Calculated properties

Within HSE06 hybrid DFT, monoclinic Ti2V2C3(001) in C2/m, no. 12 (4.9 Å film) (remark: doubtful: a missing or small moment may come from starting with too little spin, or none) is found to have a work function of 3.65 eV. orthorhombic SrMgAgAl2(010) in Imm2, no. 44 (9.0 Å film) was studied in HSE12s, where its work function equals 3.23 eV. Within HISS, cubic Ni3In(311) in Pm-3m, no. 221 (4.4 Å film) (remark: doubtful) is found to have a work function of 4.33 eV. hexagonal Au2Ga2Sb(0001) in P63/mmc, no. 194 (6.4 Å film) was studied in r2SCAN meta-GGA, where its work function equals 4.34 eV. tetragonal tetraberyllium boride(100) in P4/nmm, no. 129 (10.0 Å film) was studied in r2SCAN meta-GGA, where its work function equals 4.82 eV. Within r2SCAN meta-GGA, tetragonal TiPd3(100) in I4/mmm, no. 139 (7.7 Å film) is found to have a work function of 4.45 eV. hcp cobalt metal(0001) in P63/mmc, no. 194 (13.9 Å film) was studied in r2SCAN meta-GGA, where its work function equals 4.98 eV. When it is measured, the work function is 5.2 eV (single crystal, (0001) face, angle-resolved photoemission). Within HSE12s+SOC, tetragonal NbRh(101) in P4/mmm, no. 123 (4.6 Å film) (remark: doubtful: the cells may differ in a second way, such as a distortion that only some of them made, so their differences needn't come from the stated change) is found to have a work function of 4.58 eV. rhombohedral In4GaTe3Se2(010) in R3m, no. 160 (8.4 Å film) was studied in DFT (PBEsol), where its work function equals 4.54 eV. monoclinic Ir8Rh2Co(001) in C2/m, no. 12 (11.6 Å film) was studied in HISS (remark: doubtful), where its work function equals 4.85 eV. rhombohedral SrCrF6(11-20) in R-3m, no. 166 (7.1 Å film) was studied in DFT (PBEsol), where its work function equals 7.06 eV. Within MS1, a nanosheet of monoclinic HfTa2SnSe8 in P2/m, no. 10 (1 layer) is found to have a work function of 5.24 eV. Within DFT (PBEsol), the (101) surface of VIr2 in I41/amd (3.7 Å film) is found to have a work function of 4.80 eV. Within HSE06 hybrid DFT, hexagonal Ca3WN3(0001) in P63/m, no. 176 (7.5 Å film) is found to have a work function of 2.71 eV. monoclinic WSi3C4(010) in Cm, no. 8 (4.6 Å film) was studied in DFT (PBEsol), where its work function equals 4.86 eV. Within DFT (PBEsol), tetragonal Mg3Sc4Ru(110) in P4/mmm, no. 123 (6.8 Å film) is found to have a work function of 3.56 eV.